* tetragonal Co2NiS4 (I41/amd, tetragonal): DFT-HSE06 DOS near EF (about ±0.4 eV) 0.384 states/eV per atom
* 1T-ZrTe2 (P-3m1), Pb substituting for Zr, 1 in 9: DFT (LDA) substitution energy 3.15 eV
* rhombohedral RuLi4H6 (R-3c, rhombohedral), neutral Ru antisite on the Li site (RuLi) (8-fold site), 44-atom cell, from the pure elements: DFT-r2SCAN defect formation energy 3.79 eV
* tetragonal AgSr8 (I4/mmm, tetragonal): r²SCAN+rVV10+SOC (remark: doubtful: it includes the strain energy of another functional's geometry) formation energy from the elements 0.04 eV atom⁻¹
* rhombohedral MnGeTe3 (R-3, rhombohedral), two-dimensional crystal, 2 layers: DFT-r2SCAN DOS near EF (about ±0.2 eV) 0.420 states/eV per atom, spin polarization P close to the Fermi level 99.87 %, maximum atom-resolved spin moment 4.278 μ_B
* inverse Heusler CoMn2Ge (F-43m, cubic), Ge-site Pb (PbGe), 1 in 8: MACE-MPA-0 (machine-learned potential) substitution energy 2.55 eV
* monoclinic Nb9Ta2 (C2/m, monoclinic): DFT-r2SCAN lattice parameter along the a axis 13.62 Å, lattice parameter b 4.671 Å, cell length c 7.186 Å
* hexagonal Zn5Au (P-62m, hexagonal), (10-10) surface, 16.5 Å film: vdW-DF2 (remark: doubtful: it includes the strain energy of another functional's geometry) surface energy 0.52 J/m^2
* monoclinic AlWO4 (P21/c, monoclinic), (010) surface, 4.5 Å film: TM (remark: doubtful: it includes the strain energy of another functional's geometry) surface energy 1.16 J/m^2
* tetragonal Cu6MgSi2 (P4/mmm, tetragonal), neutral Si vacancy (VSi), 36-atom cell: DFT-PBEsol DOS near EF (about ±0.4 eV) 0.303 states/eV per atom
* monoclinic RhFe5 (C2/m, monoclinic), (100) surface, 4.3 Å film: r²SCAN+rVV10 vacuum work function 3.69 eV
* tetragonal CuPd5Se8 (I-4m2, tetragonal), neutral Pd vacancy (VPd) (4-fold site), 28-atom cell: DFT-HSE06 DOS near EF (about ±0.4 eV) 0.378 states/eV per atom